Computed values

formula	system	theory	remark	result
bare (110) face of RuAl	surface Ru atom (bonded to 6 Al and 4 Ru, and to C and O of the adsorbate; 0.1 Å above the adsorbate-free surface's top heavy atom; one of 3 alike) beside intact adsorbed Mo(CO)6, adsorbate coverage of 1.00 per nm²	r²SCAN ΔSCF on r²SCAN+rVV10 geometries	its lab check passed, but had no case like this; its calibration, in a metal, may not carry over; at best metastable, as a reacted form is lower	Ru 3d5/2 XPS peak position on a Fermi-referenced binding-energy scale calibrated with one measured line 278.95 eV
bare Ru(0001)	surface Ru atom (bonded to 9 Ru, and to C of the adsorbate; level with the adsorbate-free surface's top heavy atom; one of 3 alike) beside reacted ZnMe2 (split into CH3Zn (on Ru) and CH3 (on Ru)), coverage 0.99 per nm²	r²SCAN ΔSCF on r²SCAN+rVV10 geometries	its lab check passed, but had no case like this; other products may be lower	Ru 3d5/2 XPS peak position on a Fermi-referenced binding-energy scale calibrated with one measured line 279.78 eV; ΔBE(Ru 3d5/2) vs. the substrate peak -0.22 eV; initial-state term of ΔEB(Ru 3d5/2) relative to the substrate line -0.17 eV; final-state contribution to the Ru 3d5/2 core-level shift relative to the substrate peak -0.05 eV